First-principles data

According to r²SCAN, Pd$_5$Si$_2$ in No. 15 has a net magnetic moment μ of 0.0 μB per atom.